{"compound": "substrate-free Hf0.5Zr0.5O2 film with a thickness of 8 cation layers, cut parallel to the (011) plane of the polar Pca21 crystal", "system": "polar axis c, Hf and Zr in alternate planes, with 4 H2O taken up on each face per 37 Å² cell", "method": "PBEsol on r2SCAN+rVV10 geometries", "remark": "the same calculation in r2SCAN+rVV10 missed its lab check; includes the effect of the field from its faces' net charge; the bare film is only metastable", "energy change from the bare film (per H2O taken up, negative if favorable) [eV]": -1.216}